Q: What does HSE06 + spin-orbit coupling give for electrons in spinel In$_{2}$CdO$_{4}$?
A: The Seebeck coefficient at 300 K (doping 1e+18 per cm³) is -303 μV/K, the Seebeck coefficient at 300 K (doping 1e+19 per cm³) is -128 μV/K and the Seebeck coefficient at 300 K (doping 1e+20 per cm³) is -34 μV/K.

Q: What does r²SCAN + spin-orbit coupling give for electrons in Ba4P2O in Cmce?
A: The Seebeck coefficient at 300 K (doping 1e+18 per cm³) is -419 μV/K, the Seebeck coefficient at 300 K (doping 1e+19 per cm³) is -227 μV/K, the Seebeck coefficient at 300 K (doping 1e+20 per cm³) is -75 μV/K and the Seebeck coefficient at 300 K (doping 1e+21 per cm³) is -30 μV/K.

Q: What does HSE06 + spin-orbit coupling give for electrons in RbSbBrF$_{3}$ in P$\bar{1}$?
A: The Seebeck coefficient at 300 K (doping 1e+18 per cm³) is -496 μV/K, the Seebeck coefficient at 300 K (doping 1e+19 per cm³) is -300 μV/K, the Seebeck coefficient at 300 K (doping 1e+20 per cm³) is -128 μV/K and the Seebeck coefficient at 300 K (doping 1e+21 per cm³) is -48 μV/K.

Q: What does HSE06 + spin-orbit coupling give for electrons in Ba$_{3}$SiS$_{5}$ in Pnma?
A: The Seebeck coefficient at 300 K (doping 1e+18 per cm³) is -486 μV/K, the Seebeck coefficient at 300 K (doping 1e+19 per cm³) is -296 μV/K, the Seebeck coefficient at 300 K (doping 1e+20 per cm³) is -148 μV/K and the Seebeck coefficient at 300 K (doping 1e+21 per cm³) is -63 μV/K.

Task: estimate the HSE06 + spin-orbit coupling result for holes in Mg3AsN in P4/mbm.
Answer: Seebeck coefficient at 300 K (doping 1e+18 per cm³) 429 μV/K, Seebeck coefficient at 300 K (doping 1e+19 per cm³) 245 μV/K, Seebeck coefficient at 300 K (doping 1e+20 per cm³) 102 μV/K and Seebeck coefficient at 300 K (doping 1e+21 per cm³) 40 μV/K

Q: What does r²SCAN + spin-orbit coupling give for electrons in BrCl in Cmcm?
A: The Seebeck coefficient at 300 K (doping 1e+18 per cm³) is -671 μV/K, the Seebeck coefficient at 300 K (doping 1e+19 per cm³) is -474 μV/K, the Seebeck coefficient at 300 K (doping 1e+20 per cm³) is -285 μV/K and the Seebeck coefficient at 300 K (doping 1e+21 per cm³) is -142 μV/K.

Q: What does HSE06 + spin-orbit coupling give for electrons in KCdCO$_{3}$F in P$\bar{6}$c2?
A: The Seebeck coefficient at 300 K (doping 1e+18 per cm³) is -417 μV/K, the Seebeck coefficient at 300 K (doping 1e+19 per cm³) is -225 μV/K and the Seebeck coefficient at 300 K (doping 1e+20 per cm³) is -75 μV/K.

Task: estimate the HSE06 + spin-orbit coupling result for holes in Mg$_{2}$Y$_{3}$Sb$_{3}$O$_{14}$ in R$\bar{3}$m.
Answer: Seebeck coefficient at 300 K (doping 1e+18 per cm³) 719 μV/K, Seebeck coefficient at 300 K (doping 1e+19 per cm³) 521 μV/K, Seebeck coefficient at 300 K (doping 1e+20 per cm³) 324 μV/K and Seebeck coefficient at 300 K (doping 1e+21 per cm³) 140 μV/K

Q: What does HSE06 + spin-orbit coupling give for holes in CaBaSi in Pnma?
A: The Seebeck coefficient at 300 K (doping 1e+18 per cm³) is 602 μV/K, the Seebeck coefficient at 300 K (doping 1e+19 per cm³) is 403 μV/K, the Seebeck coefficient at 300 K (doping 1e+20 per cm³) is 206 μV/K and the Seebeck coefficient at 300 K (doping 1e+21 per cm³) is 67 μV/K.

Q: What does r²SCAN + spin-orbit coupling give for electrons in Ag$_{5}$AsO$_{4}$F$_{2}$ in Amm2 (remark: The undoped crystal's own electrons and holes change the coefficient by 10 μV/K or more up to 10¹⁹ per cm³ at 300 K, up to 10¹⁹ at 600 K and up to 10²⁰ at 900 K, and the second set's often at heavier doping and lower temperature too. Those values hang on the gap, and on giving electrons and holes the same relaxation time. r2SCAN usually makes a gap too narrow. HSE06 gives these bands a gap of 1.15 eV)?
A: The Seebeck coefficient at 300 K (doping 1e+18 per cm³) is -86 μV/K, the Seebeck coefficient at 300 K (doping 1e+19 per cm³) is -116 μV/K and the Seebeck coefficient at 300 K (doping 1e+20 per cm³) is -51 μV/K.

Q: What does r²SCAN + spin-orbit coupling give for electrons in SnTi$_{2}$CaO$_{6}$ in Amm2?
A: The Seebeck coefficient at 300 K (doping 1e+18 per cm³) is -618 μV/K, the Seebeck coefficient at 300 K (doping 1e+19 per cm³) is -420 μV/K, the Seebeck coefficient at 300 K (doping 1e+20 per cm³) is -228 μV/K and the Seebeck coefficient at 300 K (doping 1e+21 per cm³) is -60 μV/K.

Q: What does HSE06 + spin-orbit coupling give for electrons in C$_{4}$H$_{9}$NaO$_{7}$ in P$\bar{1}$?
A: The Seebeck coefficient at 300 K (doping 1e+18 per cm³) is -649 μV/K, the Seebeck coefficient at 300 K (doping 1e+19 per cm³) is -451 μV/K, the Seebeck coefficient at 300 K (doping 1e+20 per cm³) is -253 μV/K and the Seebeck coefficient at 300 K (doping 1e+21 per cm³) is -72 μV/K.